Computed values

AlGa2N3 (No. 44), -1% [010] uniaxial strain; PBEsol; lowest optical phonon at the zone centre (negative if imaginary): 172.0 cm⁻¹; mean electronic relative permittivity: 5.421; long-wavelength refractive index (mean over directions): 2.328
RhRu2 (No. 63), -3% (100) biaxial strain; r2SCAN; volume: 13.1 Å³ per atom
InAuSn2 (No. 225); PET-OMAD-S (machine-learned potential); formation energy: 0.02 eV per atom
Fe6CoPt (P4/mmm), +0.5% biaxial strain in the (001) plane; PBEsol; volume: 11.8 Å³ per atom
ZrPI, nanosheet, strained +2% along both in-plane axes; PET-MAD-S 1.6 (machine-learned potential); lowest optical phonon at the zone centre (negative if imaginary): 80.36 cm⁻¹
AlGaN2 (No. 8); r2SCAN; electron effective mass: 0.25 electron masses
ZnMg3O4 (No. 221), uniaxially strained by +1% along [110], zero transverse strain; WC; computed band gap: 2.01 eV
NbYCaBaO6 (No. 216); WC; computed smallest direct gap: 2.947 eV
Sn2GeSi4 (No. 160), +1% (0001) biaxial strain; PBE; volume: 25.3 Å³ per atom
V2O5 (No. 8), at the lattice parameters of Ta2O5; r2SCAN; electron effective mass: 3.97 electron masses
Ge2SSeTe2 (C2/m); PBEsol; density of states within about 0.4 eV of the Fermi level: 0.359 states/eV per atom
VFeSr2O6 (No. 123); PBEsol; formation energy: -2.47 eV per atom